[B3LYP-D4/C-PCM] Ge-Si bond oxidation by H2O2(aq) (SiGe under native oxide, cluster model Ge(OSiH3)2(SiH3)-SiH3), 3 further explicit waters, etchant at 1 mol/L, multistep oxidation (remark: this method missed its lab check; ωB97M-V's barriers for Ge and SiGe are far above those from measured etch rates): Gibbs energy rise at 25 °C (between the two points that set ωB97M-V's barrier) = 91.6 kJ/mol
[B3LYP-D4/C-PCM] HF-mediated Si–N bond cleavage in the Si(OH)3-NH2 cluster model of SiN_x in water, 3 further explicit waters, etchant at 1 mol/L, associative path (remark: this method missed its lab check; ωB97M-V's Si-N barriers are far below those from measured etch rates): Gibbs energy rise at 25 °C (between the two points that set ωB97M-V's barrier) = 14.3 kJ/mol
[B3LYP-D4/C-PCM] cleavage of the Si–O bond by aqueous HF2⁻ in the Si(OSiH3)3-OH cluster model of SiO2, 3 further explicit waters, etchant at 1 mol/L, associative path (remark: this method missed its lab check): Gibbs energy rise at 25 °C (between the two points that set ωB97M-V's barrier) = 63.3 kJ/mol
[B3LYP-D4/C-PCM] the aqueous cleavage of the Ga-N bond of Ga(OH)2(H2O)-NHGa(OH)2(H2O) (a cluster model of GaN) by F⁻, 3 further explicit waters, etchant at 1 mol/L, a path on which the metal first binds the new group (remark: this method missed its lab check; the metal has fewer neighbors than in many solids, so may react far more easily than its film; the metal may hold too few waters; ωB97M-V's barriers on metals are below measured ones; forms with a further bridge, which can be much lower, were left out): Gibbs energy rise at 25 °C (between the two points that set ωB97M-V's barrier) = 60.4 kJ/mol